DFT results

r²SCAN+rVV10 run on K₃SeBr (R3c, no. 161) finished: net spin moment = 0.00 μB per atom
r2SCAN run on Ba₃Pd₂ (R3̄m, no. 166) finished: crystallographic density D_x = 4.97 g cm⁻³, energy relative to competing phases = 43 meV per atom, atomization energy per atom = 3.33 eV per atom, total DOS at the Fermi energy = 0.39 per eV per atom
HSE06 run on Ba₂CuSbF₂ (R3m, no. 160) finished: calculated E_g (direct) = 0.88 eV
r2SCAN run on NaAlTe₂ (I4̄2d, no. 122) finished: volume per atom = 33.9 Å³/atom